ordered PbS0.2Se0.4Te0.4 (C2/m), (010) facet, 4.4 Å film | HSEsol | calculated Eg: 1.87 eV
CrTaC2 (P4/mmm), (110) facet, 6.5 Å film | PBEsol+DMFT | calculated Eg: 0.00 eV
UOs2 (P6_3/mmc), (10-10) facet, 4.7 Å film | BEEF-vdW | calculated Eg: 0.00 eV
Al2TeSSe (Cc) | DD-RSH-CAM | calculated Eg: 3.77 eV
Cd2Hg3S2Te3 (R3m), (11-20) surface, 8.8 Å film | hybrid DFT (HSE06) | calculated Eg: 1.65 eV
Zr3Ta2AlC2 (P3m1), (11-20) surface, 4.7 Å film | DFT (PBEsol) | calculated Eg: 0.00 eV
Ba4InO, (001) film, about 9 Å thick (on the ordered crystal's own axes), with Sr for the outermost Ba | hybrid DFT (HSE06) | calculated Eg: 0.00 eV
ZrW2MoSe3S5 (Pm) | HSE06+D3(BJ) | calculated Eg: 0.00 eV
CrRh3 (Pm-3m), (111) facet, 4.3 Å film | LDA (VWN) | calculated Eg: 0.00 eV
Ti2Ru (Fmmm) | PBEsol+DMFT | calculated Eg: 0.00 eV
TiTaO4, (010)-oriented film, about 11 Å thick (on the ordered crystal's own axes) | hybrid DFT (HSE06) (remark: doubtful) | calculated Eg: 1.18 eV
VRh (P2/m) | mBEEF | calculated Eg: 0.00 eV
Au3Sn3Bi2Sb (P1) | DFT (PBEsol) | calculated Eg: 0.00 eV
Ca2ScO3 (Immm), (001) facet, 9.9 Å film | HSE03 | calculated Eg: 0.00 eV
Pt2NiAl4 (R-3m), (10-10) facet, 3.6 Å film | hybrid DFT (HSE06) | calculated Eg: 0.00 eV
MgCo4Ge6 (I-42m), (001) surface, 8.6 Å film | DFT-LDA | calculated Eg: 0.00 eV
Sn8C4AsPSe2 (Imm2) | hybrid DFT (HSE06) | calculated Eg: 0.00 eV
FrNa2AsS4 (I-42m), (100) surface, 7.2 Å film | DFT (r2SCAN) | calculated Eg: 2.65 eV
TiIrCuAl (F-43m), (110) facet, 8.5 Å film | r2SCAN+D3(BJ)-ATM | calculated Eg: 0.00 eV
MgBe2P2 (P-3m1), (10-11) facet, 14.0 Å film | hybrid DFT (HSE06) | calculated Eg: 1.57 eV
W8Ru (I4/mmm) | r2SCAN+SOC | calculated Eg: 0.00 eV
ScBiSb2S3Te3 (Pm) | sX-LDA | calculated Eg: 0.61 eV
Nb2Ru3In (P4/mmm), (110) facet, 9.0 Å film | hybrid DFT (HSE06) | calculated Eg: 0.00 eV
Hf5TiPdSb (Pmm2) | LAK | calculated Eg: 0.00 eV
ordered Zr0.5Ti0.5Te0.75SeS0.25 (Pm) | r2SCAN+D3(BJ) | calculated Eg: 0.00 eV
ordered BaSe0.75Te0.25 (I4/mmm) | DD-r2SCANH | calculated Eg: 3.16 eV
YbIn3, (111)-oriented film, about 8 Å thick, with Ga for the outermost In | hybrid DFT (HSE06) | calculated Eg: 0.00 eV
Rb2CuAgZn2S4 (C2/m) | r2SCANh | calculated Eg: 3.07 eV
ordered Hg0.4Zn0.6Se0.8Te0.2 (Imm2), (010) facet, 4.2 Å film | hybrid DFT (HSE06) | calculated Eg: 1.76 eV
Zr3TaC2N2 (R-3m) | SG4 | calculated Eg: 0.00 eV
Co3Si, (100) film, about 8 Å thick, with Fe for the outermost Co | hybrid DFT (HSE06) | calculated Eg: 0.00 eV
Sr3CaZn2 (P4mm), (110) surface, 5.4 Å film | hybrid DFT (HSE06) | calculated Eg: 0.00 eV